Simulation summary

Pd2RhSbTe2 (001) surface [Pnma, no. 62], slab: large by RPBE => energy of hydrogen adsorption with the revised Perdew–Burke–Ernzerhof (RPBE) functional -0.13 eV, energy of sulfur adsorption with the revised Perdew–Burke–Ernzerhof (RPBE) functional -0.13 eV, difference in energy of adsorption (H minus S) at the GGA-RPBE level 0.00 eV
UPt5Cd2 (001) surface [P4/mmm, no. 123] by RPBE => energy of hydrogen adsorption with the revised Perdew–Burke–Ernzerhof (RPBE) functional -0.08 eV, energy of sulfur adsorption with the revised Perdew–Burke–Ernzerhof (RPBE) functional -1.31 eV, difference in energy of adsorption (H minus S) at the GGA-RPBE level 1.23 eV